{"formula": "Be3Nb", "sg": "R-3m", "case": "(01-12) face", "xc": "r2SCAN+rVV10", "vacuum work function [eV]": 4.19}
{"formula": "B3CsH", "sg": "I4/mmm", "xc": "r2SCAN+rVV10", "surface energy weighted by Wulff facet area fractions [J/m^2]": 0.33, "Wulff area fraction of the main facet family [%]": 73, "flatness of the equilibrium crystal shape": 8.25, "elongation of the equilibrium crystal shape": 1, "sphericity of the Wulff shape": 0.49}
{"formula": "chalcopyrite As2SiZn", "xc": "a search for surface states (r2SCAN)", "remark": "may differ on a face or cut of like energy", "computed surface Eg with a semi-local functional [eV]": 0.67}
{"formula": "LaSSeY", "sg": "R3m", "xc": "PBEsol", "volume [Å³/atom]": 23.9}
{"formula": "CGaS2Zr2", "sg": "P-3m1", "xc": "r2SCAN", "bulk modulus B0 [GPa]": 77}
{"formula": "Cu9Na", "sg": "P-3", "xc": "r2SCAN+rVV10", "D_calc [g cm⁻³]": 6.73, "formation energy ΔEcp relative to the most competing phases [meV atom⁻¹]": 65, "cohesive energy [eV per atom]": 3.77, "Fermi-level density of states [per eV per atom]": 0.30}
{"formula": "InSbTe4", "sg": "P2/m", "xc": "r2SCAN+rVV10", "magnetic moment per atom [μB/atom]": 0.00}
{"formula": "Li2NaO12Si4V", "sg": "P2_1", "xc": "r2SCAN", "magnetic moment per atom [μB/atom]": 0.00}